triclinic Ca<sub>2</sub>LaSr<sub>6</sub> (space group P-1)
functional: DFT (r2SCAN)
logarithmic derivative of the magnetic moment with respect to volume: -0.51
hydrostatic bulk modulus: 14.1 GPa

tetragonal Au<sub>6</sub>CuNi (space group I4/mmm)
functional: DFT (r2SCAN)
N(E<sub>F</sub>): 0.41 per eV per atom